Simulation summary

Calculations on cubic CsGeI3 in Pm-3m with SCAN yield an electron effective mass of 0.08 m₀.
Calculations on orthorhombic La₃Sc in Imm2, No. 44 (+2.4% uniaxial strain along [010]) with r2SCAN yield a unit-cell edge length a of 3.707 Å, a b-axis length of 12.04 Å, a cell parameter along the c axis of 6.226 Å, a theoretical density of 5.517 g/cm^3, a mean distance to the closest neighbouring atom of 3.510 Å and a shortest center-to-vertex distance in the Sc coordination polyhedron of 3.489 Å.
Calculations on tetragonal MnFePt₃Ni₃ in P4̄m2, No. 115 with PBEsol (remark: doubtful) yield a magnetic moment per atom of 1.21 μB/atom.
With r2SCAN+D3(BJ), we obtain for tetragonal Sn₅MgO₆ in P4mm, No. 99 (at 6 GPa) a volume change of -12.28 %.
With r2SCAN, we obtain for monoclinic AlCl₃ (aluminium chloride) in C2/m, No. 12 (at 2 GPa) a hole eff. mass (directional harmonic avg.) of 1.363 m₀.
With PBE+U, we obtain for monoclinic NaCdFe₂F₉ in C2/c, No. 15 a mean atomic volume of 13.0 Å³/atom.
With rigid-ion Morse (force field), we obtain for Ba2SrCaTi4O12 in I4/mmm (-1% biaxial strain in the (110) plane) a strain energy of 2.748 meV per atom and a ⟨σ∥⟩ (tension positive) of -3.639 GPa.
With vdW-DF-cx, we obtain for In2O in Pn-3m (remark: without LO-TO splitting) a highest phonon wavenumber at q = 0 (without LO–TO splitting) of 296 cm-1.
With PW91, we obtain for AgAsSe2 in R-3m a density of electronic states g(E) within roughly 0.2 eV on either side of the Fermi level of 0.107 states/eV per atom.
In the lab, MoN (P63mc) shows a = 5.725, c = 5.608 Å (hexagonal, superstructure cell with doubled axes). In the lab, MoN (hexagonal) shows a density of 9.2 g/cm³ (298 K). Calculations on delta3-molybdenum mononitride with PBE+D3(BJ) yield a unit-cell edge length a of 5.694 Å, a cell parameter along the c axis of 5.646 Å, a theoretical density of 9.214 g/cm^3, a mean distance to the closest neighbouring atom of 2.139 Å and a min. NN distance for Mo of 2.124 Å.
With PBEsol, we obtain for tetragonal Sr₃CuFe₂O₆ in P4/mmm, No. 123 a density of electronic states g(E) within roughly 0.4 eV on either side of the Fermi level of 0.428 states/eV per atom, a spin polarization near the Fermi level of -65.04 % and a maximum local spin moment of 2.818 μ_B.
With RPBE, we obtain for Rb4HCl3 in Imma a hole eff. mass (directional harmonic avg.) of 2.794 m₀.
Calculations on hexagonal In₂GaAlO₆ in P6̄m2, No. 187 with PBE yield a mean atomic volume of 11.6 Å³/atom.
Calculations on trigonal CuGaO₂ (copper gallium oxide) in P3m1, No. 156 (at 6 GPa) with revPBE (remark: doubtful: the average over energy may be far from the value at the Fermi level itself, and can even change the other way) yield a density of electronic states g(E) within roughly 0.2 eV on either side of the Fermi level of 0.408 states/eV per atom.
Calculations on orthorhombic Ta₃CN₂ in Amm2, No. 38 (-1.5% biaxial strain in the (001) plane) with PBE yield a mean atomic volume of 11.6 Å³/atom.
With PBE, we obtain for trigonal GaY₂BBi₄ in P3m1, No. 156 a mean atomic volume of 34.7 Å³/atom.
With PW91, we obtain for an isolated sheet of Mo₂SeS₃ a calculated direct band gap of 1.593 eV.
Experiment gives YAlO3 (perovskite, Pnma) a formation enthalpy of -3.7589 eV/atom (298 K). With SevenNet-l3i5 (machine-learned potential), we obtain for trigonal YAlO₃ (yttrium orthoaluminate) in P3m1, No. 156 an E_form of -2.98 eV/atom.
With PBE, we obtain for monoclinic AgCu₂Ge in Pm, No. 6 an E_form of 0.08 eV/atom.
Calculations on orthorhombic HfZrO₄ (HZO) in Cmmm, No. 65 (-0.8% uniaxial strain along [001]) with PBEsol yield a strain energy of 0.986 meV per atom and an applied uniaxial stress (σ > 0 for tension) of -3.035 GPa.
Calculations on an isolated sheet of Sc₄COCl₄ (+3% biaxial strain in its plane) with PBEsol yield a work function of 4.36 eV.
With PBE, we obtain for orthorhombic CsPbCl₂I in Pmmm, No. 47 a calculated direct band gap of 2.924 eV.
With rev-vdW-DF2, we obtain for rock-salt tin carbide a density of electronic states g(E) within roughly 0.2 eV on either side of the Fermi level of 0.436 states/eV per atom, an average vF of 6.879 10⁵ m/s and a total-energy difference E − E_Imm2 of 193.6 meV per atom.
Calculations on rhombohedral B₂NAs in R3m, No. 160 (on the lattice of B2NP) with WC yield a density of electronic states g(E) within roughly 0.2 eV on either side of the Fermi level of 0.081 states/eV per atom.
With HSE06@PBE, we obtain for monoclinic Mo₄S₃Se₅ in Pm, No. 6 (-0.5% uniaxial strain along [100]) a calculated E_gap of 1.20 eV.
Calculations on tetragonal Lu₂PN in P4/mmm, No. 123 (on the lattice of La2PN) with PBE yield a mean distance to the closest neighbouring atom of 2.862 Å and an average Lu-site bond length (6 nearest neighbors) of 2.866 Å.
Calculations on orthorhombic Zn₂Pd₃ in Cmcm, No. 63 (on the lattice of Ti2Pd3) with PBE yield a calculated E_gap of 0.00 eV.
With MACE-MPA-0 (machine-learned potential), we obtain for orthorhombic LiInSeTe in I2₁2₁2₁, No. 24 (+1.5% biaxial strain in the (001) plane) a strain energy of 1.221 meV per atom and a ⟨σ∥⟩ (tension positive) of 0.422 GPa.
With PBE, we obtain for monoclinic YAl₅N₆ in C2/m, No. 12 a hole eff. mass (directional harmonic avg.) of 0.506 m₀.
Calculations on ScTaO4 in I-4m2 with PBE yield a mean atomic volume of 13.3 Å³/atom.
Calculations on rhombohedral Ga₂PBr in R3m, No. 160 with PBE+D3(BJ) yield a mean atomic volume of 26.0 Å³/atom.
Calculations on tetragonal Cd₃BN₃ in P4/mmm, No. 123 (+2% uniaxial strain along [100]) with PBEsol yield a density of electronic states g(E) within roughly 0.2 eV on either side of the Fermi level of 0.083 states/eV per atom, a strain energy of 2.371 meV per atom and an applied uniaxial stress (σ > 0 for tension) of 2.894 GPa.